Simulation summary

Calculations on Al1 Ga2 In1 O6 (R3, #146) (+1.5% biaxial strain in (0001), no Poisson relaxation) with PBE yield an average distance from each atom to its closest neighbor of 1.970 Å, a shortest Al–neighbor distance in the first coordination shell of 1.909 Å and a d_max from Al to its first coordination shell of 2.038 Å.
With PBEsol, we obtain for As4 Mn4 Na1 Sc1 (C2/m, #12) (+2% biaxial strain in (010), no Poisson relaxation) an average distance from each atom to its closest neighbor of 2.486 Å, a shortest As–neighbor distance in the first coordination shell of 2.354 Å and a d_max from As to its first coordination shell of 3.057 Å.
Calculations on PtBi4 (P4/nbm) (+3.6% shear strain between [110] and [001]) with PBE yield an average distance from each atom to its closest neighbor of 2.950 Å, a shortest Pt–neighbor distance in the first coordination shell of 2.945 Å and a d_max from Pt to its first coordination shell of 2.970 Å.
Calculations on HfSiO4 (hafnium(IV) silicate) (Pmma, #51) (fixed GeSiO4 cell) with PBE yield an average distance from each atom to its closest neighbor of 1.630 Å and a mean Hf-site bond distance (CN = 4) of 1.817 Å.
Calculations on Mn2Co2N (P4/mmm) (+2% biaxial strain in the (110) plane, other dimensions held) with PBEsol yield an average distance from each atom to its closest neighbor of 2.022 Å, a shortest Co–neighbor distance in the first coordination shell of 1.866 Å and a d_max from Co to its first coordination shell of 2.679 Å.
Calculations on a 2D sheet of VSe2 (vanadium(IV) selenide) with PBE yield an average distance from each atom to its closest neighbor of 2.497 Å, a thickness between the outermost atoms of 3.158 Å, a lattice parameter a of 3.351 Å and a mean V-site bond distance (CN = 6) of 2.497 Å.
Calculations on Li6 Si1 Te8 W1 (P-42m, #111) (+1.6% biaxial strain in (001), no Poisson relaxation) with PBE yield an average distance from each atom to its closest neighbor of 2.641 Å, a shortest Te–neighbor distance in the first coordination shell of 2.550 Å and a d_max from Te to its first coordination shell of 2.879 Å.
Calculations on Ge1 Si1 Ta1 (I4mm, #107) (+1.5% biaxial strain in (001), no Poisson relaxation) with PBE yield an average distance from each atom to its closest neighbor of 2.750 Å, a shortest Ta–neighbor distance in the first coordination shell of 2.748 Å and a d_max from Ta to its first coordination shell of 2.850 Å.
With PBEsol, we obtain for rock-salt InP (Fm-3m) (on the lattice of InAs) an average distance from each atom to its closest neighbor of 2.828 Å and a mean P-site bond distance (CN = 6) of 2.828 Å.
Calculations on a sheet of CrI3 (+3% biaxial strain in its plane) with PBEsol yield an average distance from each atom to its closest neighbor of 2.709 Å, a thickness between the outermost atoms of 3.038 Å, a shortest Cr–neighbor distance in the first coordination shell of 2.709 Å and a d_max from Cr to its first coordination shell of 2.709 Å.
Calculations on Ge3Si (P3m1) (+2.25% shear strain between [0001] and [11-20]) with PBEsol yield an average distance from each atom to its closest neighbor of 2.420 Å, a shortest Si–neighbor distance in the first coordination shell of 2.413 Å and a d_max from Si to its first coordination shell of 2.424 Å.
Calculations on Co6 Ta1 W1 (P-6m2, #187) (uniaxial ε_[0001] = -3%, ε⊥ = 0) with PBEsol yield an average distance from each atom to its closest neighbor of 2.428 Å, a shortest W–neighbor distance in the first coordination shell of 2.487 Å and a d_max from W to its first coordination shell of 2.536 Å.
Calculations on ScY2AlN4 (P4mm) (on the lattice of ScIn2AlN4) with PBE yield an average distance from each atom to its closest neighbor of 2.105 Å and a mean Y-site bond distance (CN = 6) of 2.324 Å.
With PBE, we obtain for MgCdIn4O8 (F-43m) (on the lattice of MgCdGa4O8) an average distance from each atom to its closest neighbor of 1.998 Å and a mean In-site bond distance (CN = 6) of 2.098 Å.
With PBEsol, we obtain for a 2D sheet of InTe (indium(II) telluride) (fixed InSe cell) an average distance from each atom to its closest neighbor of 2.765 Å, a thickness between the outermost atoms of 5.847 Å and a mean Te-site bond distance (CN = 3) of 2.779 Å.
With r2SCAN+D3(BJ), we obtain for Sb2O3 (antimony sesquioxide) (Fd-3m, #227) (remark: doubtful) an average distance from each atom to its closest neighbor of 1.987 Å.